Formula; Space group; System; Method; Remark; Result
WC-type TaC; -; (11-20) slab, 10.7 Å thick; DFT (PBEsol); -; D(E) averaged from about 0.2 eV below to about 0.2 eV above E_F 0.614 states/eV per atom
alumotantite (AlTaO4); -; (010) slab, 5.6 Å thick; DFT (PBE); -; ionisation energy 7.46 eV
In2GaAs3; #9; -; LAK; -; electron effective mass m* 0.05 m0
CoCu2; -; (0001) film, about 13 Å thick ({111} on the underlying cubic axes), with Ag for the outermost Cu; DFT (PBE); -; work function Φ 4.81 eV
TiSi; #65; -; PW91; -; D(E) averaged from about 0.4 eV below to about 0.4 eV above E_F 0.585 states/eV per atom
InN; -; (110) slab, t ≈ 11 Å, outermost In atoms replaced with Ga; LAK; -; calculated smallest valence-to-conduction band gap at the same k-point 0.691 eV
Mo3S4Se2; -; I substituting for S (site 3 of 4) in a sheet, 1 in 12; DFT (PBE); doubtful; conduction band minimum below the vacuum level 3.83 eV
ordered Mg0.5Zn0.5H2O2; -; neutral vacancy on the O sublattice (3-fold site) in a sheet, cell size N_atoms = 20; DFT (PBE); -; "thickness between the outermost atoms 4.020 Å; average displacement of first-nearest-neighbor atoms away from the defect site -0.907 Å; maximum host-atom displacement Δr_max 0.931 Å"